According to DD-r²SCANH, hexagonal ordered Ga₀.₅Al₀.₅Se [P6̄m2] (-3% (0001) biaxial strain, out-of-plane dimension fixed) has a calculated bandgap energy of 2.35 eV.

According to r2SCAN, monoclinic C₂H₆N₄Se₂ [P2₁/c] (+1.5% isotropic strain within the (001) plane) has a calculated bandgap energy of 1.46 eV.